crystal  symmetry  system  functional  remark  result
a 3-atom Sn cluster on TiN(111), with a full layer of NH in the places of the next N  -  lowest form found, unreacted with the surface  RPBE  the same calculation in r2SCAN+rVV10 missed its lab check; includes a change of depth between the clusters; an idealized termination  detachment energy of one atom to an isolated adatom 0.81 eV
a-InGaZnO4 terminated by OH at an areal density of 6.9 nm⁻²  -  band of the bend of OH bonded to two Zn (the lower in wavenumber of 2 such; one mode per cell) at the reacting site after the step O-H* + MoO2Cl2 → O-MoO2Cl* + HCl, A_cell = 1.2 nm²  GGA-PBEsol  not checked against measurements; one small patch, and a learned potential made the glass; the product may have lower forms; rough, from few k-points  IR intensity per cell summed over both in-plane directions 3.7 km/mol
zinc-blende GaAs  F-43m  Sb migration by the interstitial mechanism, path: the lowest for long-range travel, charge +1  HSE  a rival form or path lies close; the same calculation in r2SCAN missed its lab check  lowest principal component of the activation elastic dipole tensor, transition state minus the orientation average of the ground state (positive if the crystal expands) -7.1 eV; intermediate principal value of the saddle-point elastic dipole tensor relative to the orientation-averaged ground state (positive = expansive) -1.2 eV; largest eigenvalue of ΔPij = Pij(saddle) − ⟨Pij(ground state)⟩ averaged over orientations (positive for lattice expansion) 3.7 eV
O vacancy with added H near the Al2O3/Al0.25Ga0.75N(0001) interface  -  amorphous Al2O3 on Al0.25Ga0.75N(0001) (Ga face), interface no. 1, 0.8 Å from the interface into the Al2O3  r²SCAN  one site in one model; a nearby site is lower; a lower state of another sort isn't counted; a lower structure may be missing; the passivant doesn't stay bonded at the defect; not checked against measurements  binding energy of H relative to a free H atom (positive if bound), charge state +2 before and after binding 1.72 eV; binding energy (BE) relative to gas-phase atomic H (EF − E_VBM = 0 in Al0.25Ga0.75N, positive means bound) 3.12 eV
4L GaSe (AbbA/BccB/CbbC/BccB)  -  anion positions in capital letters, lowest atomic plane first  r2SCAN+rVV10  -  lattice parameter fixed to that of the isolated monolayer 3.751 Å
BP (F-43m) with O on 3.12% of the P sites (1.3×10²¹ cm⁻³)  -  periodic array of neutral dopants, at the undoped r2SCAN lattice, site symmetry 3m  r²SCAN  not checked against measurements  average bond length around O 1.913 Å; min. NN distance of O 1.655 Å; maximum O–ligand bond length 2.689 Å; distance of O from the ideal lattice position 0.45 Å; total magnetization per dopant atom 1 μ_B; mean bond distance between the atom to be replaced and its first neighbours in the perfect host crystal 1.964 Å
amorphous In-Ga-Zn oxide (In:Ga:Zn = 2:1:2)  -  O atom (neighbours Zn at 1.99 Å (which has 5 O), In at 2.18 Å (5 O), In at 2.24 Å (5 O), In at 2.26 Å (6 O)), defect-free, quenched sample 6  r2SCAN ΔSCF  not checked against measurements; a learned potential made the glass  XPS chemical shift ΔEb of the O 1s level relative to its mean in the defect-free film -0.13 eV
baddeleyite (ZrO2)  -  Al-Ga pair (Al_Zr–Ga_Zr), charge 0, atom: Al with 6 O at 1.85 to 2.16 Å, part of the defect  r2SCAN ΔSCF  such values missed their lab check, which had only other elements  Al 2p core-level shift with respect to Al_Zr in the -1 charge state -0.34 eV; initial-state term of ΔEB(Al 2p) (reference: Al on the Zr site, defect charge -1) -0.38 eV; final-state component of the Al 2p CLS (vs. Al_Zr with q = -1) 0.04 eV
reaction Rh(acac)(cod)* → Rh(cyclo[CH2CH2CHCHCH2CHCHCH])(acac)* + H* on Rh(100)  -  acac: acetylacetonate, cod: 1,5-cyclooctadiene  RPBE//rev-vdW-DF2  this method puts whole depositions too far uphill  reaction energy relative to isolated adsorbed species, without coadsorbate interactions 0.14 eV
zinc-blende InP  -  interstitial N atom (N_i)  r2SCAN+rVV10  -  d_min(N–P), q = +2 1.63 Å
AlN:Ca,Ge (4.17 and 4.17 cat%, respectively), layered hexagonal structure with the layers fixed flat  -  fully relaxed Al44Ca2Ge2N48 supercell, one special quasi-random structure  r2SCAN+rVV10  -  N effective coordination number 4.6; average bond length of N 1.954 Å
OH-terminated m-HfO2(-111) (terminal OH: 2.3 nm⁻², bridging OH: 2.3 nm⁻²)  -  C atom (bonded to 3 H and N; one of 10 alike) of intact adsorbed Ta(NMe2)5, areal coverage of 0.76 per square nanometer  r2SCAN ΔSCF on r2SCAN+rVV10 geometries  not checked against measurements; at best metastable, as a reacted form is lower  C 1s binding energy shift with respect to C bonded to 3 H and N in gaseous pentakis(dimethylamido)tantalum -0.40 eV; initial-state part of the C 1s shift (relative to C bonded to 3 H and N in gaseous Ta(NMe2)5) 0.38 eV
α-cristobalite SiO2(101) with 4.9 single silanols per nm²  -  band of the rock of CH3 bonded to C (mixed with the C-C stretch of CH3 bonded to C; the 3rd highest in wavenumber of 3 such; 2 modes per cell) at the reacting site after the step O-SiMe3* + AlMe2(OiPr) → O-AlMe(OiPr)* + SiMe4 (earlier: SiMe3(NMe2) binds at O-H and loses NMe2 as HNMe2), 1.6 nm² cell  r2SCAN+rVV10  such values missed their lab check in r2SCAN+rVV10; the product may have lower forms  lowest harmonic frequency in the band 923 cm^-1; highest harmonic frequency in the band 937 cm^-1
Ti diffusion along the Σ11 [1-10] symmetric tilt boundary with a (113) boundary plane in fcc Cu  -  -  r²SCAN  this method missed its lab check  substitutional Ti energy relative to the most stable Ti site there 0.00 eV; energy of the Ti–vacancy pair on the Cu lattice sites above the Ti ground-state configuration there 0.67 eV
amorphous InGaO_x (In/Ga = 1/2)  -  O atom (bonded to 3 Ga; 2.98 Å from the defect) at interstitial H (charge +1; as a hydroxyl; nearest metals Ga at 2.5 Å, Ga at 2.6 Å, Ga at 2.8 Å, Ga at 2.9 Å and In at 3.1 Å)  LAK on r2SCAN geometries  such values missed their lab check; a learned potential made the glass; includes a lasting rearrangement of the glass  ¹⁷O quadrupolar coupling constant C_Q 4.74 MHz
Ti diffusion in bulk Ru  -  -  RPBE+D4  the same calculation in r2SCAN missed its lab check  substitutional Ti energy relative to the most stable Ti site there 0.00 eV; energy of the Ti–vacancy pair on the Ru lattice sites above the Ti ground-state configuration there 3.20 eV
amorphous In-Zn oxide (In:Zn = 1:5)  -  Zn atom (bonded to 5 O; 3.94 Å from the defect) at an O vacancy holding two H (charge +2; as one H on metal and a hydroxyl; the missing O was bonded to 4 Zn; nearest metals Zn at 1.9 Å, Zn at 2.0 Å, Zn at 2.2 Å, Zn at 2.4 Å and Zn at 2.7 Å)  r²SCAN  such values missed their lab check; a learned potential made the glass  ⁶⁷Zn C_Q 10.3 MHz; quadrupole asymmetry parameter η 0.66
bare Ir(111)  -  surface Ir atom (bonded to 9 Ir, and to O of the adsorbate; 0.1 Å above the adsorbate-free surface's top heavy atom; one of 3 alike) beside the adsorbed product of the step OH* → O* + H* (earlier: OH is adsorbed alone), coverage 0.98 per nm²  r2SCAN ΔSCF on r2SCAN+rVV10 geometries  the product may have lower forms  Ir 4f7/2 core-level binding energy relative to EF (calibrated against one experimental peak) 60.58 eV; ΔEB(Ir 4f7/2) relative to the substrate line -0.23 eV; initial-state component of the Ir 4f7/2 binding energy shift with respect to the substrate line -0.24 eV; Ir 4f7/2 XPS shift due to final-state effects, measured from the substrate's own peak 0.01 eV
amorphous In-Ga-Zn-O (In:Ga:Zn = 2:3:1)  -  In atom (bonded to 5 O; 3.87 Å from the defect) at interstitial H (charge -1; as H on metal; nearest metals Zn at 1.6 Å, Ga at 1.7 Å, Ga at 3.2 Å, Ga at 3.5 Å and Zn at 3.6 Å)  r²SCAN  not checked against measurements; a learned potential made the glass; usually not the lowest form at this charge; without the cell's charged background, about 0.2 eV higher per unit of positive charge; with the core hole its sign may differ  initial-state chemical shift of the In 1s binding energy from its mean in the defect-free film -0.24 eV; initial-state chemical shift of the In 1s XPS binding energy from the same atom's defect-free value 0.06 eV
gaseous InF3  -  name: indium trifluoride  G0W0@ωB97X-D3(BJ)//ωB97X-D3(BJ)  -  EB of occupied level 1 (numbered from the HOMO, degenerate levels grouped) 14.3 eV
amorphous GaZnO_x (Ga/Zn = 1/5)  -  Zn atom (bonded to 4 O; to 3 O without the defect; 2.54 Å from the defect) at interstitial H (charge +1; as a hydroxyl; nearest metals Zn at 2.4 Å, Zn at 2.5 Å, Zn at 2.6 Å, Zn at 2.6 Å and Ga at 2.8 Å)  HSE06 on r2SCAN geometries  such values missed their lab check; a learned potential made the glass  ⁶⁷Zn C_Q 28.3 MHz
amorphous In-Ga-Zn oxide (In:Ga:Zn = 3:1:1)  -  O atom (bonded to 1 In, 1 Ga and 1 Zn; to 2 In, 1 Ga and 1 Zn without the defect; 2.61 Å from the defect) at an O vacancy holding one H (charge -1; as H on metal; the missing O was bonded to 2 In and 2 Zn; nearest metals Zn at 1.7 Å, Zn at 1.9 Å, In at 2.4 Å, Zn at 2.5 Å and Ga at 3.2 Å)  r²SCAN  such values missed their lab check; a learned potential made the glass; it may ionize in a larger cell; metals trap two of the electrons, and in HSE06 such forms are almost never as stable as charge +1; includes a lasting rearrangement of the glass  ¹⁷O quadrupolar coupling constant C_Q 5.35 MHz; quadrupole asymmetry parameter η 0.54
a regular Si atom (as a self-trapping site) near the interface of amorphous SiO2 on amorphous InGaZnO4 (model 2)  -  5.5 Å into the amorphous SiO2 from interface 1, at a site bonded to 4 O  HSE  one site in one model; shallow levels aren't counted  only stable charge state within the gap of amorphous InGaZnO4 0.00 e
reaction Al(C2H5)3* → Al(C2H5)2* + C2H5* on Al-terminated θ-CuAl2(001) precovered with 3.3 (Cp) per nm²  -  lateral cell area: 1.83 nm²  harmonic transition-state theory on optB88-vdW//rev-vdW-DF2  the same calculation in rev-vdW-DF2 missed its lab check on clean surfaces' barriers; the surface itself rearranges; the layer rearranges into a higher form than its reference, and a lower one may exist; the search may have missed a lower arrangement of the layer; the barrier may be far too high, as the top wasn't joined to the reactant; getting through the layer probably has a higher barrier; no saddle, as the path falls straight to the products; may be too fast, as any rise to the separated fragments isn't counted  log10 kf(200 °C) in s⁻¹ -5.9; log10 kf(300 °C) in s⁻¹ -3.0; log10 kf(400 °C) in s⁻¹ -1.0; log₁₀ of the reaction probability per gas-surface collision at 300 °C, without blocking by the layer -10.8